compound	symmetry	system	functional	remark	result
LiBiS2	R-3m, No. 166	(0001)-plane biaxial strain: +1.5%	DD-r2SCANH	-	theoretical band gap 2.11 eV
Ga4PAsSb2	Amm2, No. 38	-	hybrid DFT (HSE06)	-	theoretical band gap 0.72 eV
TaAgInSn	Pmmm, No. 47	-	DFT-PBEsol	-	volume 19.3 Å³/atom
Nb2Pt	I4/mcm, No. 140	-	PET-MAD-S 1.6 (machine-learned potential)	-	elastic constant C44 76.68 GPa; Poisson's ratio (Hill average) 0.350; longitudinal speed of sound in a polycrystal 5.172 km/s; transverse speed of sound in a polycrystal 2.483 km/s; elastic Debye temperature 318.8 K
Hf3Ru	Immm, No. 71	-	SevenNet-l3i5 (machine-learned potential)	-	lowest optical phonon at the zone centre (negative if imaginary) 45.89 cm⁻¹
Al4BAs3Sb2	R3m, No. 160	-	DFT (r2SCAN)	without LO-TO splitting	top optical phonon 618 cm-1
Zr3NbAg2	P4/mmm, No. 123	cell parameters taken from Zr3NbPd2	DFT-PBEsol	-	resistivity times mean free path, ρλ (along c) 15.93 10⁻¹⁶ Ω m²
MgBeGe2As4	I-4	-	DFT (r2SCAN)	-	density 4.473 g/cm³; mean distance to the nearest neighbour 2.369 Å; lattice constant a 5.636 Å; lattice constant c 11.18 Å; mean distance from the Ge site to its 4 nearest neighbours 2.449 Å
Au3Pd2In	P-6m2, No. 187	-	DFT-PBEsol	-	bulk modulus 157 GPa
wolframite-type ZnMoO4	-	-4.5% biaxial strain parallel to (100), zero out-of-plane strain	hybrid DFT (HSE06)	-	mean distance to the nearest neighbour 1.817 Å; shortest distance from Mo to its first shell of neighbours 1.746 Å; longest distance from Mo to its first shell of neighbours 1.850 Å
WC	Fm-3m	on the lattice of TiC	optB88-vdW	doubtful	mean Fermi velocity 7.351 10⁵ m/s
Sr4ZnCdBi4	Cm	+3.6% biaxial strain in the (001) plane	MACE-MPA-0 (machine-learned potential)	without LO-TO splitting	top optical phonon 128 cm-1